Computed values

| Formula | System | Functional | Remark | Result |
|---|---|---|---|---|
| a free-standing (101) film of 8 cation layers cut from polar orthorhombic (Pca21) ZrO2 | polar axis c, at -1.5% biaxial strain, with 1 × (OH⁻ added on the positive face and H⁺ added on the negative face) per 36 Å² cell | r2SCAN+rVV10 | not checked against measurements | mean metal–ligand bond distance ⟨d⟩ in metal layer 7 numbered from the positive polar face 2.128 Å; mean metal–ligand bond distance ⟨d⟩ in metal layer 8 numbered from the positive polar face 2.074 Å |
| substrate-free Hf₀.₅Zr₀.₅O₂ film with a thickness of 8 cation layers, cut parallel to the (011) plane of the polar Pca21 crystal | polar axis c, Hf and Zr in alternate planes, at -3% biaxial strain, bare, faces named by its polarization as cut | r2SCAN+rVV10 | not checked against measurements; the film left that phase as it relaxed, and what it became depends on the search | mean metal–ligand bond distance ⟨d⟩ in metal layer 7 numbered from the positive polar face 2.125 Å; mean metal–ligand bond distance ⟨d⟩ in metal layer 8 numbered from the positive polar face 2.097 Å |
| substrate-free HfO₂ film with a thickness of 8 cation layers, cut parallel to the (011) plane of the polar Pca21 crystal | [001] polar axis, 1×2 in-plane cell, 1 F⁻ per 74 Å² cell added to the positive side, each paired with one F replacing O on the negative side | r2SCAN+rVV10 | not checked against measurements | mean metal–ligand bond distance ⟨d⟩ in metal layer 7 numbered from the positive polar face 2.123 Å; mean metal–ligand bond distance ⟨d⟩ in metal layer 8 numbered from the positive polar face 2.058 Å |
| freestanding (01-12)-oriented α-Al₂O₃ (corundum structure, R-3c) film 7 cation layers thick | clean slab, indexed to a 4.8 × 4.8 × 13.0 Å bulk cell | r2SCAN+rVV10 | not checked against measurements | mean cation–anion bond length in cation layer 7 (numbered from the higher-vacuum-level side) 1.852 Å |